Calculated properties

Calculations on gaseous Ni(PF3)3 (name: tris(trifluorophosphine)nickel) with binary-encounter-Bethe (BEB) theory on Hartree-Fock orbitals with an ωB97M-V threshold (remark: not checked against measurements; its ionization threshold is unsure; Hartree-Fock's electronic state may differ from DFT's) yield a k_ion (Maxwellian electrons, kBT = 2 eV) of 2.2e-16 m³/s, a k_ion (Maxwellian electrons, kBT = 3 eV) of 1.6e-15 m³/s, a k_ion (Maxwellian electrons, kBT = 5 eV) of 1.1e-14 m³/s and a k_ion (Maxwellian electrons, kBT = 10 eV) of 7.2e-14 m³/s.

With binary-encounter-Bethe (BEB) theory on Hartree-Fock orbitals with an ωB97M-V threshold, we obtain for gaseous RuCpH(CO)2 (name: dicarbonyl(cyclopentadienyl)hydridoruthenium) (remark: not checked against measurements; Hartree-Fock's electronic state may differ from DFT's) a k_ion (Maxwellian electrons, kBT = 2 eV) of 5.9e-16 m³/s, a k_ion (Maxwellian electrons, kBT = 3 eV) of 4.2e-15 m³/s, a k_ion (Maxwellian electrons, kBT = 5 eV) of 2.5e-14 m³/s and a k_ion (Maxwellian electrons, kBT = 10 eV) of 1.3e-13 m³/s.

Calculations on gaseous Ru(CO)4 (name: tetracarbonylruthenium) with binary-encounter-Bethe (BEB) theory on Hartree-Fock orbitals with an ωB97M-V threshold (remark: not checked against measurements; Hartree-Fock's electronic state may differ from DFT's) yield a k_ion (Maxwellian electrons, kBT = 2 eV) of 5.1e-16 m³/s, a k_ion (Maxwellian electrons, kBT = 3 eV) of 3.2e-15 m³/s, a k_ion (Maxwellian electrons, kBT = 5 eV) of 1.8e-14 m³/s and a k_ion (Maxwellian electrons, kBT = 10 eV) of 9.2e-14 m³/s.

With binary-encounter-Bethe (BEB) theory on Hartree-Fock orbitals with an ωB97M-V threshold, we obtain for gaseous Ru(allyl)I(CO)2 (name: (allyl)dicarbonyliodoruthenium) (remark: not checked against measurements; Hartree-Fock's electronic state may differ from DFT's) a k_ion (Maxwellian electrons, kBT = 2 eV) of 1.2e-15 m³/s, a k_ion (Maxwellian electrons, kBT = 3 eV) of 7.2e-15 m³/s, a k_ion (Maxwellian electrons, kBT = 5 eV) of 3.7e-14 m³/s and a k_ion (Maxwellian electrons, kBT = 10 eV) of 1.7e-13 m³/s.

With binary-encounter-Bethe (BEB) theory on Hartree-Fock orbitals with an ωB97M-V threshold, we obtain for gaseous Hf(MeCp)2(OMe) (name: methoxobis(methylcyclopentadienyl)hafnium) (remark: not checked against measurements; Hartree-Fock's electronic state may differ from DFT's) a k_ion (Maxwellian electrons, kBT = 2 eV) of 3e-15 m³/s, a k_ion (Maxwellian electrons, kBT = 3 eV) of 1.4e-14 m³/s, a k_ion (Maxwellian electrons, kBT = 5 eV) of 6.3e-14 m³/s and a k_ion (Maxwellian electrons, kBT = 10 eV) of 2.7e-13 m³/s.

Calculations on gaseous MeSO3H (name: methanesulfonic acid) with binary-encounter-Bethe (BEB) theory on Hartree-Fock orbitals with an ωB97M-V threshold (remark: not checked against measurements) yield a k_ion (Maxwellian electrons, kBT = 2 eV) of 5.2e-17 m³/s, a k_ion (Maxwellian electrons, kBT = 3 eV) of 6.5e-16 m³/s, a k_ion (Maxwellian electrons, kBT = 5 eV) of 6.2e-15 m³/s and a k_ion (Maxwellian electrons, kBT = 10 eV) of 4.4e-14 m³/s.

With binary-encounter-Bethe (BEB) theory on Hartree-Fock orbitals with an ωB97M-V threshold, we obtain for gaseous Al(nBu)Cl2 (name: butyldichloroaluminium) (remark: not checked against measurements) a k_ion (Maxwellian electrons, kBT = 2 eV) of 2.8e-16 m³/s, a k_ion (Maxwellian electrons, kBT = 3 eV) of 2.8e-15 m³/s, a k_ion (Maxwellian electrons, kBT = 5 eV) of 2.2e-14 m³/s and a k_ion (Maxwellian electrons, kBT = 10 eV) of 1.2e-13 m³/s.

With binary-encounter-Bethe (BEB) theory on Hartree-Fock orbitals with an ωB97M-V threshold, we obtain for gaseous SnMe3(CH2SiMe3) (name: trimethyl(trimethylsilylmethyl)tin) (remark: not checked against measurements) a k_ion (Maxwellian electrons, kBT = 2 eV) of 6.1e-16 m³/s, a k_ion (Maxwellian electrons, kBT = 3 eV) of 5.2e-15 m³/s, a k_ion (Maxwellian electrons, kBT = 5 eV) of 3.5e-14 m³/s and a k_ion (Maxwellian electrons, kBT = 10 eV) of 1.9e-13 m³/s.

With binary-encounter-Bethe (BEB) theory on Hartree-Fock orbitals with an ωB97M-V threshold, we obtain for gaseous WI2 (name: tungsten diiodide) (remark: not checked against measurements; Hartree-Fock's electronic state may differ from DFT's) a k_ion (Maxwellian electrons, kBT = 2 eV) of 8.7e-16 m³/s, a k_ion (Maxwellian electrons, kBT = 3 eV) of 6.1e-15 m³/s, a k_ion (Maxwellian electrons, kBT = 5 eV) of 3.3e-14 m³/s and a k_ion (Maxwellian electrons, kBT = 10 eV) of 1.4e-13 m³/s.

Calculations on gaseous Rh(MeCp)(C2H4)2 (name: bis(ethylene)(methylcyclopentadienyl)rhodium) with binary-encounter-Bethe (BEB) theory on Hartree-Fock orbitals with an ωB97M-V threshold (remark: not checked against measurements; Hartree-Fock's electronic state may differ from DFT's) yield a k_ion (Maxwellian electrons, kBT = 2 eV) of 1.3e-15 m³/s, a k_ion (Maxwellian electrons, kBT = 3 eV) of 7.9e-15 m³/s, a k_ion (Maxwellian electrons, kBT = 5 eV) of 4.3e-14 m³/s and a k_ion (Maxwellian electrons, kBT = 10 eV) of 2.1e-13 m³/s.

Calculations on gaseous SF (name: sulfur monofluoride) with binary-encounter-Bethe (BEB) theory on Hartree-Fock orbitals with an ωB97M-V threshold (remark: not checked against measurements) yield a k_ion (Maxwellian electrons, kBT = 2 eV) of 9.4e-17 m³/s, a k_ion (Maxwellian electrons, kBT = 3 eV) of 7.8e-16 m³/s, a k_ion (Maxwellian electrons, kBT = 5 eV) of 5e-15 m³/s and a k_ion (Maxwellian electrons, kBT = 10 eV) of 2.6e-14 m³/s.

Calculations on gaseous FeF2 (name: iron difluoride) with binary-encounter-Bethe (BEB) theory on Hartree-Fock orbitals with an ωB97M-V threshold (remark: not checked against measurements; Hartree-Fock's electronic state may differ from DFT's) yield a k_ion (Maxwellian electrons, kBT = 2 eV) of 1.7e-17 m³/s, a k_ion (Maxwellian electrons, kBT = 3 eV) of 2.5e-16 m³/s, a k_ion (Maxwellian electrons, kBT = 5 eV) of 2.7e-15 m³/s and a k_ion (Maxwellian electrons, kBT = 10 eV) of 2.1e-14 m³/s.